Simulation summary

Within GGA-PBE, the (110) surface of AlSb in F-43m (8.8 Å film) is found to have a surface energy σ of 0.54 J m-2.
Within rigid-ion Morse (force field), MgZnSnO4 in Imma is found to have an elastic-constant Debye temperature TD of 439.8 K.
Within WC, Al12Ag3Au in Im-3m is found to have a density of states within about 0.4 eV of the Fermi energy of 0.399 states/eV per atom.
Within PW91, the RuNi (101̄0) surface in R3̄m, No. 166 (3.8 Å film) (remark: doubtful: it includes the strain energy of another functional's geometry) is found to have a surface energy σ of 2.73 J m-2.
Within GGA-PBEsol, ZrTiV₂Si₈ in C222, No. 21 is found to have a formation energy per atom of -0.57 eV atom⁻¹.
Within DFT-LDA, a (001) slab of erlichmanite (osmium(IV) sulfide) (5.7 Å film) is found to have a valence band maximum below the vacuum level of 5.18 eV.
Within HSE, the (110) surface of zinc-blende AlP in F-43m (9.7 Å film) is found to have a conduction band minimum below the vacuum level of 4.49 eV.
The (001) surface of ZrTiO4 in P21 (5.1 Å film) was studied in r²SCAN, where its surface energy σ equals 2.44 J m-2.
An atomically thin sheet of SnGeSSe₃ in Pm, No. 6 (2 layers) was studied in DFT-LDA (remark: doubtful: the gap is so narrow that the bands may be crossed or inverted), where its theoretical lowest direct band-gap energy E_dir equals 0.262 eV.
The neutral v_S defect (site 6 of 8) in NbWMo₂S₈ in P3m1, No. 156 (36-atom cell) was studied in PBE+D3(BJ), where its density of states within about 0.4 eV of the Fermi energy equals 0.254 states/eV per atom.
The Cd_Sc defect (site 1 of 2) in Sc₂InN₃ in P3̄m1, No. 164 (1 in 12) was studied in PET-OMat-S (machine-learned potential), where its substitution energy equals 5.73 eV.
The Al_Si defect in hafnium(IV) silicate (HfSiO₄) in F4̄3m, No. 216 (1 in 4) was studied in TPSS, where its total magnetic moment per cell equals 1 μB and its maximum atom-resolved spin moment equals 0.125 μB.
the VCoNiSi₆ (100) surface in I4mm, No. 107 (5.4 Å film) was studied in GGA-PBE (remark: doubtful: the cell's symmetry or starting geometry may have kept it from a lower structure), where its density of states within about 0.2 eV of the Fermi energy equals 0.624 states/eV per atom.
A (001)-oriented film of TiMo (about 10 Å thick ({211} on the underlying cubic axes), with Al for the outermost Ti) was studied in GGA-PBE, where its density of states within about 0.2 eV of the Fermi energy equals 0.830 states/eV per atom.
the BaSrZn₂O₂S₂ (010) surface in Amm2, No. 38 (3.9 Å film) was studied in GGA-PBEsol, where its surface energy σ equals 0.55 J m-2.
A neutral O vacancy (next to 6 Mg) in MgZnO2 in R-3m (32-atom cell, from the pure elements) was studied in SevenNet-l3i5 (machine-learned potential), where its formation energy equals 6.61 eV.